DFT results

Formula  Symmetry  Case  expt.  Theory  Remark  Result
spinel nickel germanate  -  under uniaxial strain of -1.5% in the [110] direction  -  HSE06 hybrid DFT  -  volume 9.9 Å³ per atom
LiCdBN2  I-4m2  -  -  HSEsol  -  calculated smallest direct gap 3.540 eV; hole mass (harmonic mean over directions) 0.831 m_e; shear modulus (Hill average) 21.23 GPa; Young's modulus (Hill average) 58.96 GPa; elastic constant C11 115.0 GPa; elastic constant C12 58.45 GPa
Br22C10  P-1  ε_biax = -1.6% in the (100) plane  -  r2SCAN+D3(BJ)  -  longest distance from C to its first shell of neighbours 1.596 Å; strain normal to the (100) plane 1.476 %
Ni2Rh4TaW  C2  -  -  HSE06 hybrid DFT  -  calculated band gap 0.00 eV
C4H6O2  P2_1/c  pressure: 3 GPa  -  evGW0@r2SCAN  -  calculated smallest direct gap 8.908 eV
AlGa4In3Sb8  Pm  -  -  PET-OMAD-S (machine-learned potential)  without LO-TO splitting  highest zone-center phonon frequency 307 cm⁻¹
CaIrO3-type magnesium metasilicate  -  under uniaxial strain of -1.2% in the [100] direction  unstrained MgSiO3 (enstatite, Pbca): band gap 8.8 eV (300 K, normal-incidence specular reflectance)  r2SCAN+D3(BJ)  -  calculated smallest direct gap 6.277 eV
CuPdRh6  C2/m  ε_biax = +0.75% in the (001) plane  -  PET-OMat-S (machine-learned potential)  -  volume 14.1 Å³ per atom
MgPd2Zr  Cmmm  -  -  MACE-MPA-0 (machine-learned potential)  -  volume 17.8 Å³ per atom
AsLu2Te  P6_3/mmc  -  -  TM  -  density of states within about 0.4 eV of the Fermi level 0.383 states/eV per atom
In2SeS  P21/m  -  -  r2SCAN+D3(BJ)  -  formation energy -0.70 eV per atom
Al2CoCuRu  P4mm  shear strain of +5.4% between the [001] and [100] directions  -  HSE03  -  density of states within about 0.2 eV of the Fermi level 0.537 states/eV per atom